DFT results

We ran PET-OMAD-S (machine-learned potential) on orthorhombic TiTaNbRu3 [Pmm2] (-0.75% equibiaxial strain in (001)) and found that its energy difference ΔE with respect to the unstrained lattice is 0.691 meV per atom and its ⟨σ_∥⟩ (tension positive) is -1.071 GPa.
We ran GGA-PBE on rhombohedral In5GaAlN7 [R3m] (-2.4% equibiaxial strain in (0001)) and found that its energy difference ΔE with respect to the unstrained lattice is 15.15 meV per atom and its ⟨σ_∥⟩ (tension positive) is -7.076 GPa.
When orthorhombic ordered Hf0.25Zr0.75O2 [Amm2] (-2% equibiaxial strain in (001)) is calculated with GGA-PBE, the energy difference ΔE with respect to the unstrained lattice is 16.82 meV per atom and the ⟨σ_∥⟩ (tension positive) is -11.69 GPa.
When monoclinic ordered AlP0.5As0.5 [Cm] (+1.6% biaxial strain parallel to (001), zero out-of-plane strain) is calculated with GFN1-xTB (tight binding), the energy difference ΔE with respect to the unstrained lattice is 5.420 meV per atom and the ⟨σ_∥⟩ (tension positive) is 2.419 GPa.